First-principles data

At the r²SCAN level, a C_O-C_O pair in β-Ga2O3 in C2/m (charge +1, at a 3-fold site of O, Ci symmetry, local vibrational mode: the only one, mainly a stretch of C-C) shows a KE(C)/KE(mode) for one of the defect's two C atoms of 0.50 and an E_kin(atom)/E_kin(mode) for the other of the two C atoms in the defect of 0.50.
At the RPBE level, a single Hf adatom on Ru(0001), with a full layer of H in fcc hollows (remark: the same calculation in r2SCAN+rVV10 missed its lab check on metal adatoms; the adatom is metastable, as it's lower once it enters or rearranges the surface) shows a ΔE_ads from the free atom (negative = exothermic) of -4.886 eV.
According to rev-vdW-DF2, the dissociation Al(CH3)2Cl* → Al(CH3)2* + Cl* on the mixed Al/Ni-terminated NiAl(110) surface precovered with 2.4 dmap per nm² (1.64 nm² cell, dmap: 1-dimethylamino-2-propoxide) (remark: this method missed its lab check on clean surfaces' barriers; the layer has a lower arrangement that the search missed) has an activation energy (Ea) relative to the adsorbed reactant state of 0.26 eV.
At the HSE06 level, Ba_Al in ordered In0.125Al0.875N in Cm (chemically ordered alloy, 2a site, 4 N neighbors, mean bond length 1.91 Å) (remark: not checked against measurements) shows a ZPL of the conduction-band-to-defect transition (initial charge state 0) of 3.19 eV, an E_rel (e⁻ capture at q = 0) of 0.71 eV, an average phonon energy for electron capture in charge state 0 of 66 meV, a lower bound to the Huang-Rhys S factor for electron capture at a centre in charge state 0 of 10.7, a classical NMP barrier (e⁻ capture, initial charge state 0) of 2.17 eV and a photoluminescence peak energy for radiative recombination of a conduction-band electron with the defect in charge state 0 of 2.48 eV.
At the r2SCAN+rVV10//rev-vdW-DF2 level, AlH(CH3)2 adsorbed on Al-terminated θ-CuAl2(001) precovered with 2.2 hfac per nm² (1.83 nm² cell, hfac: hexafluoroacetylacetonate) (remark: the same calculation in rev-vdW-DF2 missed its lab check on clean surfaces; the layer rearranges into a lower form than its reference; the search may have missed a lower arrangement of the layer) shows an Ead (negative = bound) of -1.78 eV.
At the binary-encounter-Bethe (BEB) theory on G0W0 levels//ωB97X-D3(BJ) level, gaseous Rh(acac)(C2H4)2 (name: (acetylacetonato)bis(ethylene)rhodium) (remark: not checked against measurements) shows a total electron impact ionisation cross-section at 8 eV of 0.0768 Å², a total electron impact ionisation cross-section at 10 eV of 1.21 Å², a total electron impact ionisation cross-section at 12 eV of 3.03 Å², a total electron impact ionisation cross-section at 15 eV of 6.71 Å², a total electron impact ionisation cross-section at 20 eV of 14.2 Å² and a total electron impact ionisation cross-section at 30 eV of 25.0 Å².
At the ωB97M-V/C-PCM//B3LYP-D4 level, the Si–Si cleavage step in silicon wet etching by aqueous HF2⁻ with NH4⁺ (cluster model SiHF2-SiH3) (1 M pre-complexed etchant, +3 explicit H2O, associative route) (remark: this method missed its lab check; in ωB97M-V/SMD it lies below a neighboring minimum, so is no barrier from that side) shows a free energy of TS4 (2 hydrogen transfers) relative to the isolated reactants at 25 °C of 39.2 kJ mol⁻¹.
According to r²SCAN, an O atom (bonded to 2 In and 2 Zn; 3.56 Å from the defect) at interstitial H (charge +1; as a hydroxyl; nearest metals Ga at 2.4 Å, In at 2.6 Å, Zn at 2.9 Å, In at 3.1 Å and In at 3.2 Å) in non-crystalline In–Ga–Zn oxide with [In]:[Ga]:[Zn] = 5:1:6 (remark: such values missed their lab check; a learned potential made the glass) has an oxygen-17 quadrupolar coupling C_Q of -2.80 MHz and an EFG asymmetry parameter η of 0.87.
At the optB88-vdW//rev-vdW-DF2 level, CH2CCC* → CH2C* + C2* on Co/Si-terminated CoSi2(110) (remark: the same calculation in rev-vdW-DF2 missed its lab check; the barrier may be too low, as DFT didn't follow the whole path) shows an activation energy (Ea) relative to the adsorbed reactant state of 1.60 eV.
According to RPBE//rev-vdW-DF2, the reaction 3 Al(CH3CH(CH2)CH3)3(g) + 2 NiCp(NO)(g) → Ni2Al3(s) + 2 CpH(g) + 9 CH3C(CH2)CH3(g) + 7/2 H2(g) + 2 NO(g) (remark: this method missed its lab check, putting depositions too far uphill) has a ΔEel for the reaction of 3.15 eV, a ΔG at 200 °C with each gas at 1 bar of -6.29 eV, a ΔG at 300 °C with each gas at 1 bar of -8.00 eV and a ΔG at 400 °C with each gas at 1 bar of -9.70 eV.
According to PBEsol ΔSCF on r2SCAN+rVV10 geometries, a Mo atom (in Cl4MoO; bonded to O and 4 Cl, and to N and 2 Ta of the surface) of reacted MoOCl4 (split into Cl4Mo (on N and Ta) and O (on Ta)) on distorted, bare (100) slab of cubic TaN (adsorbate coverage of 0.65 per nm²) (remark: its lab check passed, but had no case like this; the thin slab distorts; the surface is metastable, as it has a lower form; the slab is probably too thin, so it may be 0.4 eV off; its calibration, in a metal, may not carry over; other products may be lower; less sure for a transition metal in a compound) has a BE(Mo 3d5/2) relative to the Fermi edge with single-line experimental calibration of 228.45 eV.
At the LC-ωPBE-D3(BJ)/SMD//B3LYP-D4 level, Al-N bond breaking by H2O in the water-solvated AlCl2(H2O)-NH2 cluster model of AlN (microsolvated by 3 additional waters, hydrolysis in pure water) (remark: this method missed its lab check; includes the metal's uptake of water; the metal may hold too few waters) shows a complexation free energy at 25 °C (reactant complex minus separated reactants) of -0.1 kJ mol⁻¹, a ΔG‡ (Al–N cleavage, 25 °C, vs. separated reactants) of 35.4 kJ mol⁻¹ and a ΔG of the product complex vs. separated reactants (25 °C) of -16.6 kJ mol⁻¹.
According to DD-PBE0 on HSE06 geometries, F on O's site next to a vacancy of Y in cubic Y2O3 in Ia-3 (charge -1, spin 1/2, on the Y site with 6 O at a mean 2.28 Å, about C1 symmetry, nucleus: Y with 6 O at 2.23 to 2.32 Å, 2.3 Å from the atom with the most spin) (remark: this charge is never the stable one; the isotropic part lacks core polarization) has an A_iso(⁸⁹Y) of 6.57 MHz and a ⁸⁹Y uniaxial hyperfine constant (A∥ − a_iso)/2 of -0.44 MHz.
According to ωB97M-V//ωB97X-D3(BJ), the exchange reaction AlH2(C2H5)(g) + SiH4(g) → AlH3(g) + SiH3CH2CH3(g) (remark: not checked against measurements) has a ΔH‡(298 K) relative to separated reactants on the singlet surface of 86.3 kJ mol⁻¹.
At the LAK on r2SCAN geometries level, the metal atom (of those within 4 Å) whose 1s level changes most at an O vacancy (charge +2) in non-crystalline In–Ga–Zn oxide with [In]:[Ga]:[Zn] = 2:1:1 (remark: such values missed their lab check; a learned potential made the glass; some sites aren't minima in HSE06; most sites include a lasting rearrangement of the glass) shows a mean absolute ⁶⁷Zn NQCC (C_Q) across 12 sites where that atom is Zn of 33.4 MHz, a minimum absolute nuclear quadrupole coupling constant C_Q of zinc-67 among 12 sites where that atom is zinc of 17.9 MHz, an unsigned ⁶⁷Zn QCC (C_Q), max. over 12 Zn sites of 61.5 MHz, a ⁶⁷Zn NQCC (C_Q) magnitude scatter (1σ, N = 12 Zn sites) of 14.2 MHz, an average of abs(C_Q) for zinc-67 over the 3 sites where it is bound to 3 O of 54.4 MHz and an average of abs(C_Q) for zinc-67 over the 8 sites where it is bound to 4 O of 27.2 MHz.
According to r2SCAN on HSE06 geometries, Os_Hf in baddeleyite-type HfO2 (charge +2, spin 1, about C1 symmetry, nucleus: O with 1 Os at 1.93 Å and 2 Hf at 2.17 to 2.19 Å, 1.93 Å from the atom with the most spin) has an oxygen-17 quadrupole coupling constant (QCC) of -5.82 MHz and a ∫(ρ↑ − ρ↓) dV over the atom's Voronoi cell of 0.188 electrons.
According to LAK on r2SCAN geometries, a Zn atom (bonded to 4 O at 1.96 to 2.08 Å) in non-crystalline In–Ga–Zn oxide with [In]:[Ga]:[Zn] = 2:3:1 (quenched structure 6, no defects) (remark: such values missed their lab check; a learned potential made the glass) has a QCC C_Q for Zn-67 of -19.4 MHz.
At the r2SCAN+rVV10 level, the band of the Si-H stretch of SiH bonded to three Si (one mode per cell) at the reacting site after the step PH3(g) → PH2* + H* (at the two atoms of one dimer (bare Si and bare Si)) on adsorbate-free Si0.75Ge0.25(001)-2×1 (simulation cell of 2.4 nm²) (remark: not checked against measurements; the product may have lower forms) shows an infrared intensity I⊥ (per cell, field perpendicular to the surface plane) of 12 km/mol.
According to ωB97M-V/C-PCM//B3LYP-D4, the aqueous oxidation of the Ge-H bond of Ge(GeH3)3-H (a cluster model of germanium) by H2SO5 (3 further explicit waters, etchant at 1 mol/L, its parts already together, one-step oxidation) (remark: this method missed its lab check) has a complexation free energy at 25 °C (reactant complex minus separated reactants) of 38.7 kJ mol⁻¹ and a ΔG of the product complex vs. separated reactants (25 °C) of -355.6 kJ mol⁻¹.
According to optB88-vdW//rev-vdW-DF2, SiH3N(CH3)2* → SiH2N(CH3)2* + H* on the Si-terminated NiSi2(111) surface with 5.2 CH2CHCH2/nm² preadsorbed (A = 1.15 nm²) (remark: the same calculation in rev-vdW-DF2 missed its lab check on clean surfaces' barriers; the surface itself rearranges; the layer has a lower arrangement that the search missed; the search may have missed a lower arrangement of the layer; the barrier may be too low, as DFT didn't follow the whole path) has an activation energy (Ea) relative to the adsorbed reactant state of 2.09 eV.
According to HISS, Y on Zr's site next to a vacancy of O in HfZrO4 in Pc (on the O site with 1 Hf + 2 Zr neighbours at a mean 2.11 Å, net spin 1 μB at charge 0 and 0 μB at charge -1, in a metastable form at charge -1) (remark: the pair isn't bound at some charges; such values missed their lab check) has a reorganisation energy λ for q = 0, starting at the q = -1 equilibrium geometry of 0.99 eV, a HR factor, q = 0, starting at the q = -1 geometry of 25, an effective vibrational energy ħΩ of the charge 0 state along the 0/-1 configuration coordinate of 32 meV, a reorganisation energy λ for q = -1, starting at the q = 0 equilibrium geometry of 0.93 eV, a HR factor, q = -1, starting at the q = 0 geometry of 24 and an effective vibrational energy ħΩ of the charge -1 state along the 0/-1 configuration coordinate of 31 meV.
At the optB88-vdW//rev-vdW-DF2 level, the reaction Ir(MeCp)(cod)* → Ir(cyclo[C(CH2)CHCHCHCH])(cod)* + H* on Ir(211) precovered with 1.1 (MeCp) per nm² (1.82 nm² cell, cod: 1,5-cyclooctadiene) (remark: the same calculation in rev-vdW-DF2 missed its lab check on clean surfaces' barriers; it binds differently on the clean surface) shows an ETS(covered) − ETS(clean), both relative to the gas phase of 0.46 eV.
According to PBEsol (partly with r2SCAN force constants) + T-matrix and Boltzmann transport, Fe_i in cubic AlSb (q = +1, S = 3/2, without phonon–carrier scattering, n_def = 1×10²⁰ cm⁻³) (remark: the same calculation in r2SCAN missed its lab check on dopants that give free carriers; the defect's scattering is probably a little low; leaves out scattering by the defect's spin or reorientation; sensitive to a small gap between the defect's levels) has a mean phonon scattering rate at 0.5 THz due solely to defect-induced IFC changes of 0.10 ns⁻¹, a mean phonon scattering rate at 1 THz due solely to defect-induced IFC changes of 3.4 ns⁻¹, a mean phonon scattering rate at 1.5 THz due solely to defect-induced IFC changes of 48 ns⁻¹, a mean phonon scattering rate at 2 THz due solely to defect-induced IFC changes of 32 ns⁻¹ and a mean phonon scattering rate at 3 THz due solely to defect-induced IFC changes of 15 ns⁻¹.
At the r²SCAN level, a Ga atom (bonded to 4 O; 3.77 Å from the defect) at an O vacancy with one H 2.9 Å away (charge -1; as H on metal; the missing O was bonded to 1 Ga and 2 Zn; the metals nearest to the vacant site are Ga at 1.5 Å, Zn at 1.7 Å, Zn at 1.8 Å, Zn at 2.7 Å and Ga at 3.3 Å) in amorphous In-Ga-Zn oxide (In:Ga:Zn = 1:3:6) (remark: such values missed their lab check; a learned potential made the glass; metals trap two of the electrons, and in HSE06 such forms are almost never as stable as charge +1) shows a C_Q(⁷¹Ga) of -18.2 MHz and an EFG asymmetry parameter η of 0.60.
According to r2SCAN+rVV10 on rescaled rev-vdW-DF2 geometries, Sb in place of one Si atom 0.4 Å below the Sc-terminated ScSi(010) surface (axes c < a < b, Sb relaxes off the site) (remark: the same calculation in rev-vdW-DF2 missed its lab check on pure metals; run without spin, though it may be magnetic; reference state: run without spin, though it may be magnetic) has an energy of the impurity at this site relative to the same kind of site 5.4 Å deep (negative means more stable here) of -0.91 eV.
At the r²SCAN level, an Al_Si-K_i pair in alpha-quartz SiO2 (ground-state configuration in each charge state) (remark: one charge would lose its carrier to a band; not checked against measurements) shows a (+/0) defect level above the top of the valence band of -0.03 eV.
According to dielectric-dependent range-separated hybrid r2SCAN, a vacancy of Mo beside O on Se's site in free-standing monolayer 2H-MoSe2 (remark: such values missed their lab check) has a (-/2-) defect level above the top of the valence band of 2.20 eV, a (-/2-) defect level below the bottom of the conduction band of 0.23 eV and an ε(-1/-2) − E_vac of -3.78 eV.
According to HSE06 ΔSCF on r2SCAN+rVV10 geometries, a C atom (bonded to 3 H and O) of intact adsorbed MeOH on (0001) face of hexagonal-phase La2O3 after hydroxylation, with OH at an areal density of 10.0 nm⁻² (adsorbate coverage of 0.83 per nm²) (remark: not checked against measurements; one of several forms of this termination; the surface is metastable, as it has a lower form; a bond of the surface opens; a little less sure, as it converged slowly) has a C 1s XPS chemical shift from C bound to 3 H and one O in gaseous methanol of -1.97 eV.
According to RPBE + harmonic transition-state theory on rescaled rev-vdW-DF2 geometries and vibrations, O penetration into C49-TiSi2 through its Si-terminated (021) surface (axes a < c < b, the most weakly bound atom of an adsorbed layer of 4.9 O atoms/nm² (4 per cell), with the others left on the surface, from its most stable site up to 2.37 Å deep to that 2.37 to 4.73 Å deep) (remark: not checked against measurements; the real surface would probably be partly covered by its own adatoms) has a decimal logarithm of the rate constant k in reciprocal seconds at 200 °C of -6.0, a decimal logarithm of the rate constant k in reciprocal seconds at 300 °C of -2.8 and a decimal logarithm of the rate constant k in reciprocal seconds at 400 °C of -0.4.
According to detailed balance with unit sticking on optB88-vdW//rev-vdW-DF2, SiH3N(CH3)2 adsorbed on the Si/Ti-terminated Ti5Si3(0001) surface (remark: the same calculation in rev-vdW-DF2 missed its lab check on binding energies; the program warned about an electronic state) has a log10 of the desorption rate constant in s⁻¹ at 200 °C of -12.0, a log10 of the desorption rate constant in s⁻¹ at 300 °C of -6.6 and a log10 of the desorption rate constant in s⁻¹ at 400 °C of -2.8.
At the PBEsol level, antipolar orthorhombic (Pbca) Hf0.5Zr0.5O2 with Mg on 3.12% of the cation sites, compensating vacancies on 1.56% of the O sites and uncompensated vacancies on 1.56% of the O sites (stress-free, one quasi-random Zr16Hf15MgO62 cell) (remark: not checked against measurements) shows a shortest pseudocubic lattice parameter of 5.007 Å, an intermediate pseudocubic lattice parameter of 5.068 Å and a pseudocubic long-axis length of 5.221 Å.
At the rev-vdW-DF2//r2SCAN+rVV10 level, the reaction Hf* + F* + HNMe2(g) → Hf(NMe2)* + HF(g) at a top Hf atom (originally bonded to 6 F) on HfF4 (-111) surface (cell area 1.78 nm²) (remark: not checked against measurements) shows a reaction energy ΔE for taking up the ligand of 0.73 eV.